Within optB86b-vdW, Ga2Al3Ge3Te4 (Pmn21, orthorhombic) is found to have an exfoliation energy of 21.2 meV/Å².
Within optB86b-vdW, WTeSe (C2/m, monoclinic) is found to have an exfoliation energy of 25.1 meV/Å².
Within optB86b-vdW, ZrTeSe (P21/m) is found to have an exfoliation energy of 24.2 meV/Å².
BiTeI (P3m1, trigonal) was studied in r2SCAN+rVV10, where its exfoliation energy equals 15.2 meV/Å².
Bi2OS2 (P4/nmm) was studied in r2SCAN+rVV10, where its exfoliation energy equals 37.2 meV/Å² and its non-dispersion part of the exfoliation energy equals 19.3 meV/Å².
Within r2SCAN+rVV10, Sn3Te4 (R-3m, rhombohedral) is found to have an exfoliation energy of 20.4 meV/Å² and a non-dispersion part of the exfoliation energy of 6.0 meV/Å².
Within r2SCAN+rVV10, BiMgAsTe4 (P21/m, monoclinic) is found to have an exfoliation energy of 42.3 meV/Å² and a non-dispersion part of the exfoliation energy of 25.7 meV/Å².
Within r2SCAN+rVV10, AuI (P42/ncm, tetragonal) is found to have an exfoliation energy of 16.9 meV/Å².
Within vdW-DF3-opt2, Ba2AuI2 (R-3m, rhombohedral) is found to have an exfoliation energy of 11.1 meV/Å².
Within r2SCAN+rVV10, CrOBr (Pmmn, orthorhombic) is found to have an exfoliation energy of 16.4 meV/Å².
SbOCl (P4/nmm) was studied in r2SCAN+rVV10, where its exfoliation energy equals 22.3 meV/Å².
Within r2SCAN+rVV10, In3SnCl5 (Pc, monoclinic) is found to have an exfoliation energy of 14.7 meV/Å².